4H-SiC [P63mc], interstitial B, 4H polytype, charge +1, atom: Si with 4 C at 1.84 to 1.94 Å and 1 B at 2.21 Å, 2.2 Å from the defect | HSE06 ΔSCF on r2SCAN geometries (remark: such values missed their lab check; the frozen core may make Si's shifts 10 to 20% too large) | Si 2p XPS chemical shift vs. the equivalent site in the defect-free crystal 1.05 eV | Si 2p core-level binding energy shift relative to the average over Si sites in the perfect crystal 1.03 eV